{"formula": "KCeCuTe4", "sg": "P4/nmm", "xc": "r2SCAN+rVV10", "density [g/cm³]": 6.05}
{"formula": "NaCaScF6", "sg": "P42nm", "xc": "r2SCAN meta-GGA", "electron density of states mass [m_e]": 9.4, "effective density of conduction states at 300 K [per cm³]": 7.3e+20, "distance to the next conduction band [eV]": 0.00, "hole mass [m_e]": 6.3, "hole density of states mass [m_e]": 5.5, "effective density of valence states at 300 K [per cm³]": 3.2e+20}
{"formula": "La2YPd2", "sg": "P4/mbm", "xc": "r2SCAN meta-GGA", "field gradient Vzz (Pd) [×10²¹ V/m²]": 6.55, "field gradient's asymmetry (Pd)": 0.65, "quadrupole coupling size (Pd) [MHz]": 105, "highest NQR line (Pd) [MHz]": 29.3}
{"formula": "V5S4", "sg": "I4/m", "xc": "r2SCAN meta-GGA", "net magnetic moment [μB/atom]": 0.0}
{"formula": "Ti6As2O", "sg": "C2/m", "xc": "r2SCAN meta-GGA", "remark": "metallic, and in good metals electrons carry most of the heat", "bulk over shear modulus": 1.97, "longitudinal sound speed [km/s]": 6.80, "transverse sound speed [km/s]": 3.74, "mean sound speed [km/s]": 4.17, "Debye temperature [K]": 508, "minimum lattice thermal conductivity [W/(m K)]": 1.3}
{"formula": "Cs4RbK3Br8", "sg": "R-3m", "xc": "r2SCAN+rVV10", "nearest neighbours (K–Br) [Å]": 3.33, "nearest neighbours (Rb–Br) [Å]": 3.39, "nearest neighbours (Cs–Br) [Å]": 3.54}
{"formula": "UCo3B2", "sg": "P6/mmm", "xc": "r2SCAN meta-GGA", "electrons per atom (filled shells, U 6d)": 3.1, "band centre from the Fermi level (filled shells, U 6d) [eV]": -3.83, "electrons per atom (filled shells, U 5f)": 2.9, "band centre from the Fermi level (filled shells, U 5f) [eV]": -1.42, "electrons per atom (filled shells, Co 3d)": 7.8, "band centre from the Fermi level (filled shells, Co 3d) [eV]": -2.52}
{"formula": "Ti4InC2Te", "sg": "P-6m2", "xc": "r2SCAN meta-GGA", "field gradient Vzz (Te) [×10²¹ V/m²]": 1.90, "field gradient's asymmetry (Te)": 0.00}
{"formula": "Pd13Te3", "sg": "Fd-3m", "xc": "r2SCAN meta-GGA", "bulk modulus [GPa]": 148}
{"formula": "PtC10N2H8Br2Cl2", "sg": "P-1", "xc": "r2SCAN + SOC", "valence spin splitting [meV]": 0.00, "valence spin splitting coefficient α [eV Å]": 0.00, "conduction spin splitting [meV]": 0.00, "conduction spin splitting coefficient α [eV Å]": 0.00}
{"formula": "CsPrTiS4", "sg": "P21/m", "xc": "r2SCAN+rVV10", "formation energy [eV/atom]": -1.9}
{"formula": "KCo3Fe(PO4)3", "sg": "Pnnm", "xc": "HSE06 hybrid DFT", "computed least direct gap [eV]": 3.19}